Computed values

crystal & symmetry & system & functional & computed widest gap near the Fermi level [eV] & computed gap between filled and empty levels [eV] \\
\hline
Be₂ZnCdO₄ & Pm & neutral O vacancy (site 4 of 4), 32 atoms/cell & PBE & 1.358 & 1.358 \\